Simulation summary

We ran r2SCAN meta-GGA on C15 NbCo2 [Fd-3m] and found that its formation energy is -0.07 eV per atom. Measurements on it find a formation enthalpy of -13.7 kcal/mol (298 K). We ran r2SCAN meta-GGA on intermetallic YCu4Ga6 [P-6m2, No. 187] (remark: metallic, and in good metals electrons carry most of the heat) and found that its bulk over shear modulus is 3.72, its longitudinal sound speed is 4.35 km/s, its transverse sound speed is 1.93 km/s, its mean sound speed is 2.18 km/s, its Debye temperature is 261 K and its minimum lattice thermal conductivity is 0.74 W/(m K). When BaNiSi (barium nickel silicide) [Pnma, No. 62] is calculated with r2SCAN meta-GGA, the bulk modulus is 48 GPa. When intermetallic Mg4HfPd5 [P4/mmm, No. 123] is calculated with r2SCAN meta-GGA, the width of hyperbolic range is 0.00 eV and the mean interband ε2 from 800 to 2500 nm is 25. When intermetallic Ta2IrGa3 [P63/mmc, No. 194] is calculated with r2SCAN meta-GGA, the nearest neighbours (Ga–Ga) is 2.47 Å, the nearest neighbours (Ir–Ga) is 2.52 Å and the nearest neighbours (Ta–Ta) is 2.86 Å. We ran r²SCAN+rVV10 on FeNb4V3Se20 (iron niobium vanadium selenide) [Pm, No. 6] and found that its electrons per atom (filled shells, Fe 3d) is 6.3, its band centre from the Fermi level (filled shells, Fe 3d) is -3.57 eV, its electrons per atom (filled shells, Nb 4d) is 4.0, its electrons per atom (filled shells, V 3d) is 3.8, its band centre from the Fermi level (filled shells, V 3d) is -2.11 eV and its electrons per atom (filled shells, Se 4p) is 4.3. We ran r2SCAN meta-GGA on PdPt2B2 (palladium platinum boride) [Cc, No. 9] and found that its mean Bader charge (Pd) is -0.01 e, its mean Bader charge (Pt) is -0.32 e and its mean Bader charge (B) is 0.32 e. We ran r2SCAN meta-GGA on Zr2PdSb (zirconium palladium antimonide) [P21/m, No. 11] and found that its unscreened plasma energy of free electrons is 2.83 eV, its least unscreened plasma energy over polarisations is 2.22 eV, its lowest plasmon is 15.54 eV, its sunlight absorbed by an opaque piece is 49 %, its daylight through a 10 nm film is 30 % and its width of hyperbolic range is 0.00 eV. We ran r2SCAN meta-GGA on intermetallic Ca2IrPt3Al4 [P-4m2, No. 115] and found that its permittivity at 633 nm (ε1) is -7.0 and its permittivity at 633 nm (ε2) is 16. When FeCuI2Br2 [P1, No. 1] is calculated with HSE06 hybrid DFT, the calculated least direct gap is 1.94 eV and the calculated band gap with spin-orbit coupling is 1.78 eV. We ran r2SCAN meta-GGA on intermetallic La2CuGa [Pmmn, No. 59] and found that its unscreened plasma energy of free electrons is 2.31 eV, its least unscreened plasma energy over polarisations is 2.16 eV, its lowest plasmon is 11.77 eV, its plasmonic quality −ε1/ε2 at 633 nm is 0.33, its sunlight absorbed by an opaque piece is 39 % and its daylight through a 10 nm film is 23 %. When C10H16O4 [P-1, No. 2] is calculated with r²SCAN+rVV10, the mean Bader basin volume (C) is 7.0 Å³, the mean Bader basin volume (H) is 5.7 Å³ and the mean Bader basin volume (O) is 14.4 Å³.